Calculated properties

Crystal  Space group  Functional  Calculated gap between occupied and unoccupied bands at the sampled k-points (may overestimate the band gap, reported as 0 below 0.1 eV) [eV]
Fe4LiNa3O8  C2/m  DFT-r2SCAN  1.07
SnCu4FeLa  Pnma  DFT-PBE  0.00
Mn2AgF6  P321  DFT-r2SCAN  0.00
Na2Cr6O13  C2/m  DFT-r2SCAN  0.00
Nb4Cr2Ge5  Ibam  DFT-PBE  0.00
Co2MnBiO6  Cmcm  PBE+U  1.04
AgMnTaO4  P4322  PBE+U  1.59
OsEuC2  Cmcm  PBE+U  0.00
CrAgKF6  Imma  DFT-r2SCAN  0.00
Al3Zn6CrCa  P63/mmc  DFT-PBE  0.00
CrCuLa4O8  P4/mmm  PBE+U  0.00
GaNiMg2O5  Ima2  PBE+U  0.00